At the PBE+D3(BJ) level, trigonal Ga₃In₉S₅Se₆Te (P31m, #157) (-3% biaxial strain in (0001), no Poisson relaxation) shows a hole effective mass (harmonic mean over directions) of 0.281 m0, an E_strain of 15.82 meV per atom and a direction-averaged in-plane stress σ_ip (positive for tension) of -3.170 GPa. At the revTPSS level, trigonal Bi₂SeTe (P3m1, #156) (remark: doubtful: it includes the strain energy of another functional's geometry) shows a ΔH_f of -0.27 eV atom⁻¹.